First-principles data

formula & space group & case & theory & remark & E$_{f}$ [eV] \\
\hline
BiSbSeTe2 & - & neutral Sb vacancy (site 3 of 3) in a sheet, 30-atom cell, from the pure elements & HSE06 & doubtful: it includes the strain energy of another functional's geometry & 1.8 \\
CoPtNi$_{2}$ & I$\bar{4}$m2, tetragonal & neutral N$_{\mathrm{i}}$ center, 32-site supercell, all Δμ = 0 relative to the elemental phases & r²SCAN & doubtful & 1.3 \\
IrInO4 & P2/c & neutral Ir vacancy, 24-atom cell, from the pure elements & PBEsol & - & 5.7 \\
InGa$_{3}$Al$_{2}$N$_{6}$ & P2, monoclinic & neutral V$_{\mathrm{N}}$ center (next to 1 Al, 2 Ga and 1 In), 24-site supercell, all Δμ = 0 relative to the elemental phases & r²SCAN & - & 3.7 \\